DFT results

At the r²SCAN level, the wurtzite MnTe (11-20) surface (4.4 Å thick film) (remark: not the ground state) shows a total magnetic moment per atom of 2.50 μ_B/atom.

According to GGA-PBEsol, In6Cu2CoNi6 (R-3, no. 148) has a total magnetic moment per atom of 0.17 μ_B/atom.

According to HSE, Ni3Au3Co (Imm2, no. 44) has a total magnetic moment per atom of 0.69 μ_B/atom.

According to r²SCAN, the Pt5Co (010) surface (Cmmm, no. 65) (5.8 Å thick film) has a total magnetic moment per atom of 0.58 μ_B/atom.

According to GGA-PBEsol, Co3Ni8 (C2/m) has a total magnetic moment per atom of 0.92 μ_B/atom.

According to GGA-PBEsol, the CoCrV2 (110) surface (P4/mmm, no. 123) (4.1 Å thick film) has a total magnetic moment per atom of 0.00 μ_B/atom.

At the DFT-LDA level, a (100) film of Co2Ge (about 7 Å thick, with Pt for the outermost Co) shows a total magnetic moment per atom of 0.42 μ_B/atom.

At the r²SCAN level, a film with its surfaces parallel to the (110) planes of Al4Co5Fe (~8 Å thick) shows a total magnetic moment per atom of 0.69 μ_B/atom.